When the gas-phase oxidative addition of SiHCl3 to Ru(CO)3 to form RuH(SiCl3)(CO)3 is calculated with PW6B95-D3(BJ)//ωB97X-D3(BJ) (remark: the same calculation in ωB97M-V missed its lab check on transition metals' reaction enthalpies), the heat of reaction ΔH at 298 K is -178.5 kJ mol⁻¹.

When the exchange reaction HfI4(g) + SiH2Cl2(g) → HfHI3(g) + SiHCl2I(g) is calculated with r²SCAN-D4//ωB97X-D3(BJ) (remark: not checked against measurements), the heat of reaction ΔH at 298 K is 115.8 kJ mol⁻¹.

We ran ωB97M-V//ωB97X-D3(BJ) on the bimolecular gas-phase insertion step SiF2 + SiCl(CH3)3 → CH3SiCl(CH3)SiF2CH3 and found that its heat of reaction ΔH at 298 K is -110.5 kJ mol⁻¹, its reaction free energy ΔG at 100 °C and 1 bar is -54.3 kJ mol⁻¹, its reaction free energy ΔG at 200 °C and 1 bar is -38.3 kJ mol⁻¹, its reaction free energy ΔG at 300 °C and 1 bar is -22.5 kJ mol⁻¹ and its reaction free energy ΔG at 400 °C and 1 bar is -6.6 kJ mol⁻¹.

We ran PW6B95-D3(BJ)//ωB97X-D3(BJ) on the gas-phase abstraction BCl3 + GeH3 → BCl2 + GeH3Cl and found that its heat of reaction ΔH at 298 K is 84.9 kJ mol⁻¹.